First-principles data

| compound | symmetry | functional | refractive index at λ = 589 nm from the Bethe–Salpeter equation |
|---|---|---|---|
| ordered Sr0.5Ca0.5O | P-4m2 | HSE06+BSE | 1.927 |